Calculated properties

formula; case; method; remark; net spin magnetization summed over all C sites [electrons]; net spin magnetization summed over all F sites [electrons]; net spin magnetization summed over all O sites [electrons]; net spin magnetization summed over all Si sites [electrons]
4H-SiC; interstitial F atom next to an interstitial O atom, 4H polytype, charge 0, spin 1/2, about Cs symmetry; PBEsol on HSE06 geometries; this charge is never the stable one; 0.77; 0.04; 0.06; 0.13